DFT-r2SCAN gives cubic AlZnRhNi (F-43m) an energy of formation of -0.64 eV per atom.

r²SCAN+U gives monoclinic CrLi3NaSbO6 (C2) an energy of formation of -2.16 eV per atom.

DFT-r2SCAN gives V2CoPt (P4/mmm) an energy of formation of -0.35 eV per atom.

DFT-r2SCAN gives monoclinic GaAuAgMg2 (P21/m) an energy of formation of -0.31 eV per atom.

r²SCAN+rVV10 predicts that Rb2Ca2BiAs (P4mm) has an energy of formation of -0.95 eV per atom.

r²SCAN+rVV10 predicts that Cs2RbAu3Bi2 (R-3m) has an energy of formation of -0.41 eV per atom.

DFT-r2SCAN gives monoclinic BiNa5O5 (C2/m) an energy of formation of -1.51 eV per atom.

DFT-r2SCAN gives orthorhombic CuMg14Ca (Amm2) an energy of formation of 0.03 eV per atom.

DFT-r2SCAN predicts that orthorhombic SnMn2Zr2 (Cmmm) has an energy of formation of -0.19 eV per atom.

DFT-r2SCAN gives Sr2In5Sn (I4mm) an energy of formation of -0.44 eV per atom.

r²SCAN+rVV10 predicts that C12H10Li2O6 (C2/c) has an energy of formation of -0.66 eV per atom.

DFT-r2SCAN gives Li2NbO3 (Immm) an energy of formation of -2.54 eV per atom.

DFT-r2SCAN gives MgZrIrIn (F-43m) an energy of formation of -0.58 eV per atom.

DFT-r2SCAN predicts that monoclinic MgSc3N (P21/m) has an energy of formation of -0.83 eV per atom.

DFT-r2SCAN predicts that PdCuAg2 (Pmma) has an energy of formation of -0.03 eV per atom.

DFT-r2SCAN gives orthorhombic Ag14PdMg (Amm2) an energy of formation of -0.06 eV per atom.

r²SCAN+rVV10 predicts that monoclinic GaK3S3 (C2/m) has an energy of formation of -1.33 eV per atom.

DFT-r2SCAN predicts that rhombohedral CsRuP2O8 (R-3) has an energy of formation of -2.00 eV per atom.

DFT-r2SCAN gives orthorhombic Al9Pd2Y3 (Immm) an energy of formation of -0.67 eV per atom.

DFT-r2SCAN predicts that monoclinic InAuRuLa2 (P21/m) has an energy of formation of -0.61 eV per atom.

DFT-r2SCAN gives ZnF3 (Pm-3m) an energy of formation of -1.84 eV per atom.

r²SCAN+U+rVV10 predicts that monoclinic Fe2TlKI8 (C2/m) has an energy of formation of -0.53 eV per atom.

r²SCAN+U gives triclinic WZrSr2O6 (P-1) an energy of formation of -3.14 eV per atom.

DFT-r2SCAN gives tetragonal Cd2HgF6 (P42/mnm) an energy of formation of -2.15 eV per atom.

r²SCAN+rVV10 gives rhombohedral Pu3ScCs4S8 (R-3m) an energy of formation of -1.96 eV per atom.

r²SCAN+U gives rhombohedral NpAc6O12 (R-3) an energy of formation of -3.66 eV per atom.

DFT-r2SCAN predicts that V2Pd9Sb (P4/mmm) has an energy of formation of -0.30 eV per atom.

DFT-r2SCAN predicts that monoclinic Ag9Ti (C2/m) has an energy of formation of 0.04 eV per atom.

DFT-r2SCAN predicts that tetragonal Pd2VNb (P4/mmm) has an energy of formation of -0.25 eV per atom.

DFT-r2SCAN predicts that MnCo3Al2 (P-3m1) has an energy of formation of -0.41 eV per atom.

DFT-r2SCAN gives orthorhombic Rh5Ru (Cmmm) an energy of formation of 0.01 eV per atom.

DFT-r2SCAN gives Pd6Pt5In (Cmmm) an energy of formation of -0.18 eV per atom.